Calculated properties

Formula  Space group  Case  Functional  Remark  Surface energy [J/m²]  measured
Mg₂GaAl₂(0 0 1) surface  P2/m  13.8 Å film  LDA  doubtful: it includes the strain energy of another functional's geometry  1.11  -
Hf2CN  P4/nmm  (100) surface, 8.0 Å film  PBEsol  -  3.52  -
ZrTiNi₂Ge₂(112̄0) surface  R3m  6.0 Å film  PBEsol  -  2.34  -
Zr4TiZn  P4/mmm  (110) surface, 8.7 Å film  r2SCAN  -  1.61  -
Ruddlesden-Popper Ba₂ZrO₄(1 0 0) surface  -  8.3 Å film  PBEsol  -  0.86  -
halite (sodium chloride)  -  (0 0 1) surface plane, 14.0 Å film  MS2  -  0.20  surface energy = 0.3 J/m² ((001) face, extrapolated to 0 K, cleavage or contact angle)
Sc₄Au₂CuGa(112̄0) surface  R3̄m  4.7 Å film  r2SCAN  -  1.25  -
Co₂PdSi₂(1 0 0) surface  P4/mbm  6.6 Å film  HSE06  doubtful: it includes the strain energy of another functional's geometry  1.43  -
Ba₂CrO₃F(1 0 0) surface  P4/nmm  9.8 Å film  WC  doubtful: it includes the strain energy of another functional's geometry  0.98  -
PdBiAs(0 0 1) surface  P2₁3  12.7 Å film  PET-MAD-S 1.6 (machine-learned potential)  -  0.63  -
Sc2Rh4Pt2B  I4/mmm  (101) surface, 13.8 Å film  SevenNet-0 (machine-learned potential)  -  1.36  -
La2BiTe  R-3m  (11-20) surface, 6.9 Å film  r2SCAN  -  0.87  -
TaWCN(112̄0) surface  P6̄m2  4.4 Å film  r2SCAN  -  3.45  -
MgGa2  P63/mmc  (0001) surface, 6.8 Å film  r2SCAN+SOC  doubtful: the cells may differ in a second way, such as a distortion that only some of them made, so their differences needn't come from the stated change  1.42  -
PtTe5  P2/m  (100) surface, 15.3 Å film  r2SCAN+SOC  doubtful: it includes the strain energy of another functional's geometry  0.23  -
RhPdAs(1 0 0) surface  P4/nmm  9.6 Å film  r2SCAN+D3(BJ)-ATM  -  1.61  -
NiSnBi(112̄0) surface  R3̄m  6.4 Å film  r2SCAN  -  0.71  -
YB₂C(0 1 0) surface  Pbam  3.4 Å film  PET-OMat-S (machine-learned potential)  -  2.34  -
MoGeO₄(1 1 0) surface  I4₁md  6.8 Å film  LDA  doubtful: it includes the strain energy of another functional's geometry  1.07  -
Sc2O  I41/amd  (101) surface, 11.9 Å film  LDA  doubtful: it includes the strain energy of another functional's geometry  1.79  -
MoPt3Cu2  P4/mmm  (101) surface, 10.7 Å film  r2SCAN+SOC  doubtful: it includes the strain energy of another functional's geometry  2.22  -
LaCuGa3  I4mm  (100) surface, 6.4 Å film  r2SCAN  -  1.18  -
AuAg2In  P-3m1  (11-20) surface, 9.1 Å film  PBEsol  -  0.72  -
W₂MoN₃(112̄0) surface  P6̄m2  7.1 Å film  r2SCAN+rVV10  doubtful: it includes the strain energy of another functional's geometry  2.36  -
Pd₃S₂(101̄1) surface  R32  17.5 Å film  r2SCAN  -  0.61  -
Sc₂CuGa₃(112̄0) surface  P3m1  10.5 Å film  r2SCAN+D3(BJ)-ATM  -  1.79  -
Ba₇Sr₄Ca(101̄0) surface  P3̄m1  5.8 Å film  HSE03  doubtful: it includes the strain energy of another functional's geometry  0.38  -
RbAgF₂(101̄0) surface  R3̄m  3.5 Å film  r2SCAN  doubtful: it includes the strain energy of another functional's geometry  0.22  -
Cd₂Zn₃Se₅(1 0 0) surface  I4̄m2  6.1 Å film  PBEsol  -  0.41  -
Y₂CoZn(1 1 0) surface  P4/mmm  9.6 Å film  PBEsol  -  1.20  -
dicobalt germanide(0 0 1) surface  P4/nmm  5.8 Å film  r2SCAN+rVV10  -  1.42  -
Ir₂CoAl₄(0001) surface  R3̄m  6.6 Å film  r2SCAN  -  1.67  -